Computed values

We ran PBE0 on GeSi2O6 in C2 and found that its calculated smallest direct gap is 7.414 eV.
We ran r2SCAN meta-GGA on Mn7CuC2 in P4/mmm and found that its net magnetic moment is 1.88 μB per atom.
We ran DFT (PBEsol) on a two-dimensional crystal of HfSSe (-0.5% equibiaxial in-plane strain) and found that its ionization potential is 5.62 eV.
When PbNa in P4/mmm is calculated with optB88-vdW (remark: doubtful: it relaxed to a cell whose proportions differ from the given one's by over 8%), the density of states within about 0.2 eV of the Fermi level is 0.486 states/eV per atom and the mean Fermi velocity is 9.693 10⁵ m/s.
We ran PW91 on ordered Sn0.25Ge0.25Si0.5O2 in P1 ((001) biaxial strain, ε = +2.4%) (remark: doubtful) and found that its hole mass (harmonic mean over directions) is 3.175 m_e.
When cubic trilithium bismuthide (+2.4% (001) biaxial strain, out-of-plane dimension fixed) is calculated with CHGNet 0.3.0 (machine-learned potential) (remark: without LO-TO splitting), the highest zone-center phonon frequency is 227 cm⁻¹.
When Ag2PbGeO4 in P-3m1 (at 4 GPa) is calculated with DFT (PBEsol), the density of states within about 0.2 eV of the Fermi level is 0.349 states/eV per atom.
We ran GFN1-xTB (tight binding) on ordered Zr0.25Ti0.75S2 in C222 and found that its lowest optical phonon at the zone centre (negative if imaginary) is -39.05 cm⁻¹.